DFT results

Formula  Symmetry  System  Theory  Result
AlIn2N4Sc  No. 10  Sn-on-In substitution (site 2 of 2), biaxially strained by -1% in the ordered crystal's own (001) plane, 1 out of 8  DFT (PBE)  lattice parameter along the a axis 5.469 Å; lattice parameter b 3.170 Å; length of lattice vector c 5.582 Å; ⟨dNN⟩ (dopant site, 6-fold coordination) 2.228 Å; relative variation of the volume per atom 0.663 %
Co  No. 225  substitutional Zn dopant, 1/27 substitution  DFT (PBEsol)  lattice parameter along the a axis 3.472 Å; ⟨dNN⟩ (dopant site, 12-fold coordination) 2.497 Å; relative variation of the volume per atom 0.615 %
GePb  No. 216  -  DFT (PBE)  lattice parameter along the a axis 6.427 Å; ρ 7.002 g/cm^3; mean nearest-neighbour distance 2.783 Å; smallest interatomic separation 2.783 Å
BrFNa2  No. 123  -  DFT (PBE)  lattice parameter along the a axis 3.950 Å; length of lattice vector c 5.512 Å; ρ 2.798 g/cm^3; mean nearest-neighbour distance 2.756 Å; smallest interatomic separation 2.756 Å